DFT results

## tetragonal Y₂TaPt₉ intermetallic (P4/mmm, tetragonal)
r2SCAN meta-GGA results
interband ε2 (0.5 eV): 10
interband ε2 (0.75 eV): 9.8
interband ε2 (1 eV): 17
interband ε2 (1.25 eV): 27
interband ε2 (1.5 eV): 25
interband ε2 (2 eV): 32

## CaAu3Ga2 (P63/mmc)
r2SCAN meta-GGA results
volume: 19.4 Å³ per atom

## Pt3Au2In8 (Cmmm)
r2SCAN meta-GGA results
permittivity at 633 nm (ε1): -10
permittivity at 633 nm (ε2): 21

## MnOF (P41212)
r²SCAN+U results
mean spins with what they induce (Mn): 4 μB

## La5Mg (P-62m)
r2SCAN meta-GGA results
nearest neighbours (La–La): 3.45 Å
nearest neighbours (La–Mg): 3.53 Å

## monoclinic dibenzotetrathiafulvalene (Cc, monoclinic)
r²SCAN+rVV10 results
distance to the next valence band: 0.00 eV

## monoclinic Ag₂Sn₃Te₄ (silver tin telluride) (C2/m, monoclinic)
r²SCAN+rVV10 results
elastic constant (C11): 62.7 GPa
elastic constant (C12): 38.8 GPa
elastic constant (C13): 23.7 GPa
elastic constant (C22): 76.8 GPa
elastic constant (C23): 16.1 GPa
elastic constant (C33): 52.5 GPa

## orthorhombic YMg₁₄Nb intermetallic (Amm2, orthorhombic)
r2SCAN meta-GGA results
calculated band gap: 0.00 eV

## Hf2TaNbGe2 (Immm)
r2SCAN meta-GGA results
remark: metallic, and in good metals electrons carry most of the heat
bulk over shear modulus: 2.21
longitudinal sound speed: 4.71 km/s
transverse sound speed: 2.50 km/s
mean sound speed: 2.80 km/s
Debye temperature: 317 K
minimum lattice thermal conductivity: 0.78 W/(m K)

## cubic RhPtZn₂ intermetallic (Fm-3m, cubic)
r2SCAN meta-GGA results
interband ε2 (3 eV): 13
interband ε2 (5 eV): 4.6

## Ba3CaPt (Pm-3m)
r2SCAN meta-GGA results
states at the Fermi level per eV per atom of its element (Ba 5d): 0.62
states at the Fermi level per eV per atom of its element (Ca 3d): 0.52
states at the Fermi level per eV per atom of its element (Pt 5d): 0.043

## monoclinic C₁₂H₁₀Hg (P2₁/c, monoclinic)
r²SCAN+rVV10 results
electron mass (at 17° from the normal to the bc plane): 1.0 m_e
electron mass (at 17° from c): 1.4 m_e
electron mass (along b): 2.5 m_e